Calculated properties

Compound, Symmetry, System, Method, Remark, Result
tetragonal MgGa2SiP4, I-42m, using the MgGa2SiAs4 cell parameters, r2SCAN, -, lowest optical phonon at the zone centre (negative if imaginary) 112.8 cm⁻¹; mean electronic relative permittivity 9.331; long-wavelength refractive index (mean over directions) 3.055
monoclinic TaW2Mo, C2/m, -, SevenNet-l3i5 (machine-learned potential), -, lowest optical phonon at the zone centre (negative if imaginary) 108.2 cm⁻¹
In2GaP2Bi, Cm, -, PET-OMat-S (machine-learned potential), -, lowest optical phonon at the zone centre (negative if imaginary) 41.82 cm⁻¹
tetragonal perovskite PbTiO3, -, applied [110]–[001] shear of +3%, PBEsol, doubtful: it relaxed to a cell whose proportions differ from the given one's by over 8%, lowest optical phonon at the zone centre (negative if imaginary) 94.41 cm⁻¹
tetragonal Ga4Pb, I4/m, using the Al4Pb cell parameters, r2SCAN, -, lowest optical phonon at the zone centre (negative if imaginary) 51.42 cm⁻¹
trigonal Al3PAs2, P3m1, +1% uniaxial strain parallel to [1-100], r2SCAN, -, lowest optical phonon at the zone centre (negative if imaginary) 72.94 cm⁻¹; mean lattice thermal conductivity at 300 K 59.88 W/(m K); lattice thermal conductivity across the c axis at 300 K 66.94 W/(m K); lattice thermal conductivity along the c axis at 300 K 45.76 W/(m K); mean lattice thermal conductivity at 300 K with a single isotope of each element 59.88 W/(m K)
B2 NiAl, -, -2% uniaxial strain parallel to [110], optB88-vdW, -, lowest optical phonon at the zone centre (negative if imaginary) 273.7 cm⁻¹
CClF3, Cmc21, at 2 GPa, HSE06+D3, -, lowest optical phonon at the zone centre (negative if imaginary) 44.67 cm⁻¹